DFT results

Measurements on unstrained GaFeO3 (Pna21) find a band gap of 2.3 eV (approximate value). Within PBE, GaFeO3 [R32] ((11-20) plane strained biaxially by +2.4%) (remark: not the ground state; doubtful: the gap is so narrow that the bands may be crossed or inverted) is found to have a calculated band gap of 0.03 eV.

TiPtSe4 [P-3m1] was studied in rev-vdW-DF2, where its volume equals 21.5 Å³ per atom.

In experiments on unstrained BeS (F-43m), the band gap is 5.5 eV. Within HSE06@PBE, zinc-blende BeS [F-43m] (+1.5% uniaxial strain along [001], other dimensions held) is found to have a calculated band gap of 4.06 eV.

Within LDA, CdHgSeTe [P3m1] (remark: doubtful: it includes the strain energy of another functional's geometry) is found to have an energy of formation of -0.28 eV per atom.